At the SevenNet-0 (machine-learned potential) level, orthorhombic TbNaO₂ in Imma shows a volume of 13.8 Å³ per atom.
At the PBEsol level, tetragonal B₇NAs₆ in I4̄m2 shows a calculated band gap of 0.20 eV.
According to r2SCAN, tetragonal Co₂RhTa in P4/mmm (-1% biaxial strain in the (100) plane) has a density of states within about 0.2 eV of the Fermi level of 0.668 states/eV per atom, a mean Fermi velocity of 3.480 10⁵ m/s, an energy relative to the unstrained cell of 3.596 meV/atom and a mean in-plane stress, positive in tension of -4.434 GPa.
At the rMS-RPBEl level, monoclinic GaFeInF₆ in C2 (remark: doubtful) shows a calculated band gap of 1.15 eV.
At the PET-OMat-S (machine-learned potential) level, orthorhombic Ni₅Mo₃ in Pmm2 shows a volume of 12.6 Å³ per atom.
According to MACE-MPA-0 (machine-learned potential), TaCu3Al in Cmcm (remark: doubtful: it relaxed to a cell whose proportions differ from the given one's by over 8%) has a bulk modulus of 148 GPa.
At the PBEsol level, orthorhombic AgNi in Pmma shows a formation energy of 0.27 eV per atom.
At the HSE06 level, tetragonal ZnAuSrAs₂ in I4̄m2 shows a calculated band gap of 0.00 eV.